Simulation summary

With DD-RSH-CAM, we obtain for B at the Te position in magnesium cadmium telluride (Mg₃CdTe₄) (No. 215) (ordered alloy) a shortest B–Te bond length, q = +5 of 2.19 angstrom, a displacement of B from the lattice site in charge state +5 of 3.33 angstrom, a shortest B–Te bond length, q = +4 of 2.28 angstrom, a displacement of B from the lattice site in charge state +4 of 2.94 angstrom, a shortest B–Te bond length, q = +3 of 2.20 angstrom and a displacement of B from the lattice site in charge state +3 of 2.88 angstrom.